Calculated properties

ωB97M-V with measured sublimation enthalpies run on the reaction 1/2 [RhCl(CO)2]2(g) + 1/2 chd(g) → Rh(s) + 1/2 C6H6(g) + 2 CO(g) + HCl(g), chd: 1,3-cyclohexadiene (remark: this method missed its lab check) finished: ΔrH(298 K) = 0.40 eV
ωB97M(2) with measured sublimation enthalpies run on overall ALD reaction MoBr₄(g) + 2 CH₃OH(g) → Mo(s) + 2 HCHO(g) + 4 HBr(g) (remark: the same calculation in ωB97M-V missed its lab check) finished: ΔrH(298 K) = 2.11 eV
ωB97M(2) with measured sublimation enthalpies run on the reaction Ru(cymene)(tmm)(g) + 38 O3(g) → Ru(s) + 14 CO2(g) + 38 O2(g) + 10 H2O(g), cymene: p-cymene, tmm: trimethylenemethane (remark: the same calculation in ωB97M-V missed its lab check) finished: ΔrH(298 K) = -152.28 eV